Crystal & Space group & Method & Result \\
\hline
ScTaC2 & R-3m & r2SCAN & charge-current spin polarization Pj (majority spin positive) 0.00 %; min. plasma freq. over all directions 3.60 eV; ħω_p (largest principal component) 3.83 eV; resistivity–MFP product 25.8 10⁻¹⁶ Ω m²; ρλ along the best axis 25.0 10⁻¹⁶ Ω m²; resistivity–mean free path product along the least favorable axis 27.8 10⁻¹⁶ Ω m² \\
cubic MgAuZn2 & No. 216 & r2SCAN & charge-current spin polarization Pj (majority spin positive) 0.00 %; min. plasma freq. over all directions 8.81 eV; ħω_p (largest principal component) 8.81 eV; resistivity–MFP product 9.1 10⁻¹⁶ Ω m²; ρλ along the best axis 9.1 10⁻¹⁶ Ω m²; resistivity–mean free path product along the least favorable axis 9.1 10⁻¹⁶ Ω m² \\
NaMg2Bi2 & C2/m & r2SCAN+rVV10 & charge-current spin polarization Pj (majority spin positive) 0.00 %; RMS Fermi velocity vF,rms 12.18 10⁵ m/s; min. plasma freq. over all directions 0.49 eV; resistivity–MFP product 35.7 10⁻¹⁶ Ω m²; ρλ along the best axis 12.2 10⁻¹⁶ Ω m²; ωp (E ∥ a) 0.86 eV \\
Au2Al3 & P-3m1 & r2SCAN+rVV10 & charge-current spin polarization Pj (majority spin positive) 0.00 %; RMS Fermi velocity vF,rms 10.70 10⁵ m/s; min. plasma freq. over all directions 6.07 eV; resistivity–MFP product 12.2 10⁻¹⁶ Ω m²; ρλ along the best axis 11.2 10⁻¹⁶ Ω m²; resistivity–mean free path product along the least favorable axis 14.6 10⁻¹⁶ Ω m² \\